Computed values

Formula	Symmetry	Theory	Remark	B0 [GPa]
orthorhombic Al₂GaIn₃Sb₆	#25	PBEsol	-	48
Sc6AlFeO2	Fm-3m	PBEsol	-	111
monoclinic Co₃RhRu₂Ta₂	#12	HSE06	-	287
tetragonal In₄GeSb₂S	#121	PBEsol	-	45
trigonal SrLaKF₆	#143	r2SCAN	doubtful	70
monoclinic NbTaPbO₆	#8	PBEsol	-	95
tetragonal VSe₄	#124	MACE-MPA-0 (machine-learned potential)	-	33
tetragonal Ti₃HfC₂N₂	#139	PBEsol	-	274
Sr2CaSe3	P-3m1	PBEsol	-	47
rhombohedral CdCa₂SO₆	#148	CHGNet 0.3.0+D3(BJ) (machine-learned potential)	-	163
orthorhombic Zn₇S₃Te₄	#44	PBEsol	-	58
orthorhombic Pt₂Ta	#71	PBEsol	-	284